Calculated properties

CsLiHgSe2 (I-4m2), Co_Li center, 1 out of 5 | r²SCAN+rVV10 (remark: doubtful: the run may have ended in a false, metastable or unconverged electronic or spin state) | substitutional energy: 3.31 eV
In4NPAs2 (Pmm2), Al_In center (next to 1 N), 1 out of 16 | DFT (PBEsol) | substitutional energy: -1.04 eV
Ba6Ag5Ga (C2/m), In_Ag center (site 3 of 3), 1 out of 10 | r2SCAN meta-GGA | substitutional energy: -0.57 eV
TiPtTe4 (P-3m1), Al substituting for Pt, 1 in 4 | rev-vdW-DF2 (remark: doubtful: it includes the strain energy of another functional's geometry) | substitutional energy: -0.17 eV
Cd4Hg2SSe5 (R3), As_Hg center (site 1 of 2), 1 out of 4 | BLYP (remark: doubtful: it includes the strain energy of another functional's geometry) | substitutional energy: 2.01 eV
ST12 germanium, W_Ge center (site 1 of 2), 1 out of 48 | r2SCAN meta-GGA (remark: doubtful) | substitutional energy: 3.50 eV
Ti2PtNiGe2 (P-4m2), As_Ge center, 1 out of 8 | PET-OMat-S (machine-learned potential) | substitutional energy: -0.06 eV
La4MnOS6 (P63mc), N_O center, 1 out of 4 | DFT (PBEsol) (remark: not the ground state) | substitutional energy: 4.53 eV
SrAg3Al2 (P6/mmm), Mg substituting for Ag, 1 in 18 | HSE06 hybrid DFT | substitutional energy: 0.14 eV
CdSnS2 (P4/mmm), In_Sn center, 1 out of 8 | rVV10 | substitutional energy: 0.00 eV
W2MoVS8 (Imm2), As_S center (site 3 of 4), 1 out of 16 | HSE06+D3(BJ) (remark: doubtful: the cells may differ in a second way, such as a distortion that only some of them made, so their differences needn't come from the stated change) | substitutional energy: 2.44 eV
In4Ga3P6As (R3m), Si substituting for P (site 1 of 6), 1 in 18 | r2SCAN meta-GGA | substitutional energy: 1.56 eV
Y8BiTe4Se3 (R-3m), Br_Se center, 1 out of 6 | r2SCAN meta-GGA | substitutional energy: 1.78 eV
chalcopyrite copper indium telluride, Ni_Cu center, 1 out of 10 | HSE06 hybrid DFT | substitutional energy: 0.01 eV
Pt3In (C2/m), Ge_In center, 1 out of 8 | r²SCAN+rVV10+SOC (remark: doubtful: it includes the strain energy of another functional's geometry) | substitutional energy: 1.11 eV
laitakarite (Bi4Se3) (R-3m), P_Bi center (3-fold site), 1 out of 16 | HSE06 hybrid DFT (remark: doubtful: it includes the strain energy of another functional's geometry) | substitutional energy: 0.39 eV
Ba4Ti3O10 (Fmm2), Hf_Ti center (site 1 of 2), 1 out of 6 | HSE06 hybrid DFT (remark: doubtful) | substitutional energy: -1.01 eV
ordered Sn0.75Ge0.25S0.25Se1.75 (Cm), Sb_Se center (site 6 of 7), 1 out of 21 | rVV10 | substitutional energy: 0.83 eV
ordered Mg0.375Cd0.25Zn0.375O (Pm), Li_Zn center (site 3 of 3), 1 out of 6 | r²SCAN+SOC (remark: doubtful: it includes the strain energy of another functional's geometry) | substitutional energy: 1.39 eV
Zr2Ti3NbN6 (P3m1), Bi_Zr center (site 1 of 2), 1 out of 8 | DFT (PBEsol) | substitutional energy: 7.77 eV
chromium disulfide (CrS2) (R3m), Cl_S center (site 1 of 2), 1 out of 32 | SevenNet-l3i5+D3(BJ) (machine-learned potential) (remark: doubtful: it relaxed to a cell whose proportions differ from the given one's by over 8%) | substitutional energy: -0.38 eV
Ca6SeTe5 (C2/m), I_Te center (site 1 of 3), 1 out of 20 | r2SCAN meta-GGA (remark: doubtful) | substitutional energy: 0.81 eV
Ga4Al2PAs5 (R3), Te_As center (site 2 of 3), 1 out of 20 | PBEsol+D3(BJ) (remark: doubtful: it includes the strain energy of another functional's geometry) | substitutional energy: 0.92 eV
YRh2Sn (I4/mmm), In_Sn center, 1 out of 8 | r2SCAN meta-GGA | substitutional energy: 0.00 eV
InAlBP3 (Pmn21), Sn_In center, 1 out of 4 | AM05 (remark: doubtful: it includes the strain energy of another functional's geometry) | substitutional energy: 0.76 eV
monoclinic gallium(III) sulfide, Al_Ga center (site 1 of 2), 1 out of 16 | DFT (PBEsol) | substitutional energy: -0.90 eV
ilmenite-type zinc metastannate (R-3), Re_Zn center, 1 out of 8 | SevenNet-0+D3(BJ) (machine-learned potential) | substitutional energy: 3.44 eV
Cu2CdGeS3Te (Cm), As substituting for S (site 1 of 2), 1 in 12 | PET-OMat-S (machine-learned potential) | substitutional energy: 1.12 eV
Ag5Cu2 (R-3m), Zn_Ag center (site 1 of 3), 1 out of 20 | GAM (remark: doubtful) | substitutional energy: -0.18 eV
ScGaAlN3 (P63mc), P_N center (next to 3 Al and 1 Sc), 1 out of 18 | DFT-LDA (remark: doubtful: it includes the strain energy of another functional's geometry) | substitutional energy: 2.26 eV
Nb2AlC MAX phase (P63/mmc), As substituting for Nb, 1 in 16 | r²SCAN+D3(BJ)-ATM+SOC (remark: doubtful: it includes the strain energy of another functional's geometry) | substitutional energy: 4.36 eV
HfTaCN (P3m1), B_C center, 1 out of 9 | r²SCAN+rVV10 | substitutional energy: 0.98 eV